DFT results

Ag₄Al₂Zn₅ in #10
functional: r2SCAN
Zn–Zn nearest-neighbor distance: 2.54 Å
nearest-neighbour bond length d(Zn–Al): 2.62 Å
nearest-neighbour bond length d(Ag–Al): 2.72 Å
nearest-neighbour bond length d(Ag–Zn): 2.78 Å